According to DFT-PBEsol, KSTl (P3m1) has a bulk modulus B of 19 GPa.
At the DFT-PBEsol level, CN3Nb2W2 (P3m1) shows a bulk modulus B of 361 GPa.
At the PET-MAD-S 1.6+D3(BJ) (machine-learned potential) level, Be3S3SeZn (R3m) shows a bulk modulus B of 86 GPa.
According to PET-OMAD-S (machine-learned potential), LaSe4Y3 (Pm-3m) has a bulk modulus B of 82 GPa.